- tetragonal SnZr3O8 (I-42m): PBEsol formation energy -3.0 eV/atom
- HfRb2Cl6, slab model of the (10-11) surface, approximately 12 Å thick, {111} in cubic notation, with potassium replacing the outermost rubidium: HSE12 (remark: doubtful: the cells may differ in a second way, such as a distortion that only some of them made, so their differences needn't come from the stated change) calculated band gap 6.1 eV
- orthorhombic GdSi (Pnma), (010) surface, slab thickness = 3.8 Å: PBEsol+U magnetic moment 3.6 μB/atom
- tetragonal CoHfSi (I4/mmm), (100) surface, slab thickness = 9.2 Å: HSE06 calculated band gap 0.0 eV